Calculated properties

Q: What does r2SCAN meta-GGA give for Zr₆IrGe₂ (space group P-62m)?
A: The principal component of the electric field gradient at the germanium site is 4.69 ×10²¹ V/m², the η of the EFG at Ge is 0.00, the Ge quadrupolar coupling constant C_Q (absolute value) is 22.2 MHz and the highest ν_NQR(Ge) is 3.71 MHz.

Task: estimate the r2SCAN meta-GGA result for Pt2ZnAl (space group I4/mmm).
Answer: electronic density of states at the Fermi level N(E_F) 0.20 per eV per atom

Q: What does r2SCAN+U give for RbFe(SO₄)₂ (space group P-3)?
A: The B_0 is 28 GPa.

Q: What does r2SCAN+rVV10 give for Ba₆As₃N (space group R-3)?
A: The m_h* (ab plane) is 11 m_e and the hole effective mass along c is 18 m_e.

Task: estimate the r2SCAN+rVV10 result for Na3TcBr7 (space group Cm).
Answer: m* of holes at 8° from the normal to (100) 9.5 m_e

Task: estimate the r2SCAN meta-GGA result for CaAu4Ga2Al (space group R-3m).
Answer: principal component of the electric field gradient at the calcium site 0.18 ×10²¹ V/m², η of the EFG at Ca 0.00, Ca quadrupolar coupling constant C_Q (absolute value) 0.176 MHz, highest ν_NQR(Ca) 0.038 MHz, principal component of the electric field gradient at the gallium site 10.7 ×10²¹ V/m² and η of the EFG at Ga 0.00

Task: estimate the r2SCAN meta-GGA result for MgNi₉Sb₂ (space group P4/mmm).
Answer: 11 component of the elastic stiffness tensor in Voigt notation 268 GPa, 12 component of the elastic stiffness tensor in Voigt notation 123 GPa, 13 component of the elastic stiffness tensor in Voigt notation 133 GPa, 33 component of the elastic stiffness tensor in Voigt notation 240 GPa, 44 component of the elastic stiffness tensor in Voigt notation 105 GPa and 66 component of the elastic stiffness tensor in Voigt notation 100 GPa

Task: estimate the r2SCAN meta-GGA result for Cs2NaAg3F12 (space group R-3).
Answer: average volume of cesium atoms by Bader partitioning 36.3 Å³, average volume of sodium atoms by Bader partitioning 7.8 Å³, average volume of silver atoms by Bader partitioning 14.5 Å³ and average volume of fluorine atoms by Bader partitioning 15.7 Å³

Q: What does r2SCAN meta-GGA give for FrTbO₂ (space group P6₃/mmc)?
A: The m_h* (ab plane) is 2.5 m_e and the hole effective mass along c is 0.64 m_e.

Task: estimate the r2SCAN+rVV10 result for Cs₃HTe (space group Pm-3m).
Answer: E(VB) − E(VB−1) 0.00 eV

Q: What does r2SCAN+rVV10 give for C₉H₉Cl₂N₃O₃S (space group P-1)?
A: The CBM effective mass is 8.10 m_e.

Task: estimate the r2SCAN+U+rVV10 result for LiTl3Co2Cl8 (space group P-3m1).
Answer: CBM effective mass 3.60 m_e

Task: estimate the r2SCAN meta-GGA result for Au₂Zn₂In (space group P4/mbm).
Answer: d_NN(Au–Zn) 2.70 Å and closest In–In contact distance 2.89 Å

Task: estimate the r2SCAN+rVV10 result for Y4AgTe3 (space group Cmmm).
Answer: heat of formation -1.23 eV atom⁻¹

Q: What does r2SCAN meta-GGA give for Y₆AgAl₂ (space group Immm)?
A: The electronic density of states at the Fermi level N(E_F) is 0.60 per eV per atom.

Task: estimate the r2SCAN meta-GGA result for Ba₃Rh₄Ge₁₆ (space group I4/mmm).
Answer: volume-normalized absorption cross section of a small nanosphere in water (400–700 nm) 13 μm²/μm³ and volume-normalized absorption cross section of a small nanosphere in water (700–1350 nm) 5.8 μm²/μm³

Q: What does r2SCAN meta-GGA give for YCu9Ag2 (space group R-3m)?
A: The optical dielectric constant (real part, 633 nm) is -12 and the imaginary permittivity ε″ at 633 nm is 13.

Task: estimate the r2SCAN meta-GGA result for Fr3(B12H12)At (space group R-3m).
Answer: heat of formation -0.49 eV atom⁻¹

Q: What does r2SCAN meta-GGA give for ZrCo₃Al₂ (space group P4/mmm)?
A: The imaginary part of the interband dielectric function at 3 eV is 13 and the imaginary part of the interband dielectric function at 5 eV is 12.

Q: What does r2SCAN shifted to the HSE06 gap give for CuO (space group P4₂/mmc)?
A: The threshold energy for direct absorption of 1 per micrometer is 3.09 eV, the calculated absorption onset energy minus bandgap is 0.38 eV, the threshold energy for direct absorption of 10 per micrometer is 3.09 eV, the α_dir(589 nm) is 0.00 per μm and the photovoltaic efficiency limit of a 0.5 μm film from direct optical transitions is 3.1 %.

Q: What does r2SCAN+rVV10 give for Tb₂TeSe₂ (space group Immm) (remark: 4f levels left out)?
A: The hull distance is 24 meV per atom, the D_calc is 6.29 g/cm³ and the SOC-corrected formation energy is -2.001 eV atom⁻¹.

Q: What does r2SCAN meta-GGA give for V2W (space group Fd-3m)?
A: The 11 component of the elastic stiffness tensor in Voigt notation is 392 GPa, the 12 component of the elastic stiffness tensor in Voigt notation is 177 GPa and the 44 component of the elastic stiffness tensor in Voigt notation is 97.3 GPa.

Q: What does r2SCAN+rVV10 give for KPtPaTe₃ (space group Cmcm)?
A: The average Bader charge of K is 0.80 e, the average Bader charge of Pt is -0.75 e, the average Bader charge of Pa is 1.86 e and the average Bader charge of Te is -0.64 e.

Q: What does r2SCAN+U give for monoclinic double perovskite Sr₂CoWO₆?
A: The average Bader charge of Sr is 1.64 e, the average Bader charge of Co is 1.44 e, the average Bader charge of W is 3.16 e and the average Bader charge of O is -1.31 e.